r2SCAN+rVV10 predicts that 2H-NbSe<sub>2</sub> (spin polarization neglected) has a formation energy per atom of -0.99 eV atom⁻¹.

r2SCAN gives NaSr4SnSe2S2 (Pmmn) a net magnetic moment μ of 0.00 Bohr magnetons per atom.

r2SCAN+rVV10 gives Cs<sub>2</sub>CaSiTe<sub>4</sub> (#121) a density ρ of 4.46 g/cm³, an energy relative to the most stable decomposition products of 56 meV/atom and a cohesive energy E<sub>c</sub> of 3.38 eV atom⁻¹.

HSE06 gives ZrTiFeNiSb<sub>2</sub> (#24) a calculated VBM–CBM gap of 0.99 eV.

r2SCAN gives a (112)-oriented surface of PtSbAs (#62) a specific surface energy of 0.82 J/m2.

r2SCAN gives YZrBe<sub>2</sub>Si<sub>2</sub> (#164) a net magnetic moment μ of 0.00 Bohr magnetons per atom.

r2SCAN+rVV10 gives (CO<sub>2</sub>)(BCl<sub>3</sub>) (#194) a formation energy per atom of -1.24 eV atom⁻¹.

r2SCAN+rVV10 gives a (001)-oriented surface of Tl<sub>2</sub>ZnCl<sub>4</sub> (#62) a specific surface energy of 0.16 J/m2.

r2SCAN+rVV10 gives Rb<sub>2</sub>MoS<sub>4</sub> (#62) an elastic shear modulus of 11 GPa and an E-modulus of 27 GPa.

r2SCAN+rVV10 gives Al<sub>2</sub>Ge<sub>5</sub>O<sub>13</sub> (#15) an average volume per atom of 9.0 Å^3/atom.

r2SCAN gives Rb<sub>3</sub>MnCr<sub>4</sub>Sb<sub>2</sub>O<sub>14</sub> (#2) an elastic shear modulus of 29 GPa and an E-modulus of 77 GPa.

a fit to the RPA's screening (on r2SCAN's bands) gives MgC<sub>2</sub> (#136) an inverse screening length of 1.33 Å⁻¹.